According to LAK, TaSTe (space group F-43m) has a mean atomic volume of 26.0 A^3/atom. At the PET-OMat-S (machine-learned potential) level, ordered Hg0.5Zn0.5Se (space group Cm) (Pm order with 50% unlike pairs) shows a mean atomic volume of 27.1 A^3/atom. According to DFT-HSE06, Ti4O5 (space group I4/m) (-2% biaxial strain in the (100) plane) has a mean atomic volume of 9.8 A^3/atom. According to SCAN, Ca5Bi2O2 (space group P4/mmm) has a mean atomic volume of 24.0 A^3/atom. According to DFT-PBEsol, Pt2Co5Cu (space group Cmmm) has a mean atomic volume of 11.8 A^3/atom. At the optB88-vdW level, Ti3Mo2Al (space group P4/mmm) shows a mean atomic volume of 16.2 A^3/atom. According to DFT (LDA), CuNbS3 (space group R-3) has a mean atomic volume of 16.9 A^3/atom. According to SG4, CdZnTiSe4 (space group I-4) has a mean atomic volume of 25.4 A^3/atom.